DFT results

We ran GGA-PBEsol on Ag₃AsSe₄ (space group Pmn2₁, no. 31) and found that its bulk modulus is 42 GPa. When La2Pd3Ge5 (space group C2/c) is calculated with GGA-PBEsol, the density of states within about 0.4 eV of the Fermi level is 0.342 states/eV per atom.